| compound | symmetry | system | method | D(E) averaged from about 0.4 eV below to about 0.4 eV above E_F [states/eV per atom] |
|---|---|---|---|---|
| monoclinic BaBiO3 | C2/m, monoclinic | N(O) (3-fold site), with 16.7% nitrogen | PBEsol | 0.158 |